Ag2In, (101) film, about 8 Å thick ({610} on the underlying cubic axes) / HISS / work function 4.3 eV
(001)-oriented CTiZr surface in C2/m, No. 12, 10.8 Å film / SOGGA / work function 3.2 eV
Sb3Se4 in R-3m, No. 166, freestanding sheet, 1 layer / MS0 (remark: doubtful) / work function 4.5 eV
(100)-oriented PdTa surface in P4/nmm, No. 129, 4.9 Å film / PBEsol / work function 4.3 eV
(001)-oriented InN3Sc2 surface in Pmmn, No. 59, 9.6 Å film / PBEsol / work function 4.5 eV
SbTh, thin (110)-oriented layer, about 11 Å thick, with La for the outermost Th / r2SCAN / work function 3.6 eV
(010)-oriented AuMgSr surface in Pnma, No. 62, 8.9 Å film / HSE06 / work function 3.0 eV
(110)-oriented As2La4STe surface in Imma, No. 74, 12.2 Å film / r2SCAN / work function 2.7 eV
(11-20)-oriented S2Sc3 surface in R-3m, No. 166, 7.1 Å film / optB86b-vdW / work function 3.3 eV
(0001)-oriented TiW3 surface in R-3m, No. 166, 5.5 Å film / r²SCAN+rVV10+SOC / work function 4.0 eV
(110)-oriented AlCa3Mg2 surface in P4/mmm, No. 123, 5.4 Å film / PBEsol / work function 2.9 eV
(001)-oriented PtRuTa2 surface in C2/m, No. 12, 9.7 Å film / r2SCAN / work function 4.3 eV
LiCrSe2, (11-20) film, about 7 Å thick ({110} on the underlying cubic axes) / EV93 / work function 4.2 eV
(110)-oriented Ni5Sc4Sr surface in P4/mmm, No. 123, 6.8 Å film / HSE06 / work function 3.1 eV
RuIr2Si2 in P-3m1, (0001) surface, 10.2 Å film / r2SCAN / work function 4.9 eV
MoTa4W, thin (110)-oriented layer, about 9 Å thick, with Fe for the outermost W / rev-vdW-DF2 / work function 4.7 eV